First-principles data

Compound; Symmetry; System; Method; Remark; ΔE_sub [eV]
PtPdNi2Si2; P4mm, #99; point defect Co_Ni, 1 out of 8; hybrid DFT (HSE06); -; 0.73
Li2Sn2Se3; P-1, #2; point defect Pb_Sn, 1 out of 10; DFT-PBEsol; -; -0.15
CaPtGe; P31m, #157; point defect Sn_Ge, 1 out of 9; DFT-PBEsol; -; -0.12
Ca2Au4Zn3Ga; C222, #21; point defect Ni_Au (site 3 of 3), 1 out of 12; r2SCAN+rVV10; -; 0.65
Cu3NbS3Se; R3m, #160; point defect Mg_Cu, 1 out of 12; WC; doubtful: it includes the strain energy of another functional's geometry; -0.17
HfTiGaC; P-3m1; Si substituting for C (next to 6 Ti), 1 in 8; DFT-PBEsol; -; 2.57
MgAs2; I4122, #98; point defect Be_Mg, 1 out of 16; MACE-MPA-0 (machine-learned potential); -; 1.19
AgCuF6; R-3, #148; point defect Au_Cu, 1 out of 4; hybrid DFT (HSE06); doubtful: it includes the strain energy of another functional's geometry; 1.27
Cr; Pm-3n, #223; point defect Ru_Cr (12-fold site), 1 out of 32; mBEEF; -; -0.08
4Hc-TaSe2; -; point defect C_Se (site 1 of 4), 1 out of 24; HSE06+D3(BJ); doubtful: it includes the strain energy of another functional's geometry; 3.17
MgTiTa2O8; C2; Nb substituting for Ti, 1 in 4; hybrid DFT (HSE06); doubtful: it includes the strain energy of another functional's geometry; 2.21
TlSn2Br5; Fmmm; Sb substituting for Sn, 1 in 8; r2SCAN+rVV10; doubtful; 1.77
Ta2AuAl; Immm, #71; point defect Pt_Au, 1 out of 9; DFT-PBEsol; doubtful: it relaxed to a cell whose proportions differ from the given one's by over 8%; -0.91
orthorhombic CaTiO3; -; point defect Bi_Ti, 1 out of 8; DFT (LDA); doubtful: it includes the strain energy of another functional's geometry; 8.31
TiMnCoPt; F-43m, #216; point defect Nb_Ti, 1 out of 8; DFT (r2SCAN); doubtful: it includes the strain energy of another functional's geometry; 1.07
Hf3Ge2; P4/mbm; V substituting for Ge, 1 in 12; optB86b-vdW; doubtful: it includes the strain energy of another functional's geometry; 2.48
Ba2Rh3PdSb4; C222, #21; point defect Cd_Sb (site 2 of 3), 1 out of 12; SG4; doubtful: it includes the strain energy of another functional's geometry; 1.22
In7GaTe4Se4; Pm, #6; point defect P_Te (site 1 of 4), 1 out of 8; DFT (LDA); doubtful: it includes the strain energy of another functional's geometry; 1.08
L12 Au3Cu; -; point defect Sn_Au, 1 out of 24; hybrid DFT (HSE06); -; 0.02
CaLa2Zn3; P4/mmm, #123; point defect Cd_Zn (next to 4 Ca and 4 La), 1 out of 12; r2SCAN+SOC; doubtful: it includes the strain energy of another functional's geometry; -0.17
Ta2GaC MAX phase; P63/mmc; Pd substituting for Ta, 1 in 16; DFT (r2SCAN); -; 2.13
Ag3Cu5; P4mm, #99; point defect Ni_Ag (site 2 of 3), 1 out of 12; DFT (r2SCAN); -; 0.16
SrSn2Te3; Pmc21, #26; point defect Bi_Sn (6-fold site), 1 out of 8; DFT (LDA); doubtful: it includes the strain energy of another functional's geometry; 0.73
TeI4; P-1; Se substituting for I (1-fold site), 1 in 24; PET-OMat-S+D3(BJ) (machine-learned potential); -; 1.44
TaNb4Cu4Si4; I4/m; Zn substituting for Cu, 1 in 8; r2SCAN+rVV10; doubtful: it includes the strain energy of another functional's geometry; 0.26
Ta2Nb2Mn; I4/mmm, #139; point defect Sc_Ta, 1 out of 10; DFT (r2SCAN); -; 0.82
NbRh; P4/mmm; Ta substituting for Nb, 1 in 16; mBEEF; doubtful: it includes the strain energy of another functional's geometry; -0.13
NbS; P3m1, #156; point defect Mn_Nb, 1 out of 18; DFT-PBEsol; -; 1.08
MnFeSi2; Fm-3m, #225; point defect Re_Mn, 1 out of 8; SevenNet-l3i5 (machine-learned potential); -; 0.98
C14 TiZn2; P63/mmc; Ni substituting for Zn (12-fold site), 1 in 24; hybrid DFT (HSE06); -; -0.09
A15 Nb3Si; Pm-3n, #223; point defect Mn_Nb, 1 out of 24; DFT (LDA); doubtful: it includes the strain energy of another functional's geometry; 0.12
Ta8Nb2C5; P-1, #2; point defect Hf_Ta (site 1 of 4), 1 out of 16; r2SCAN+rVV10; doubtful: it includes the strain energy of another functional's geometry; -0.11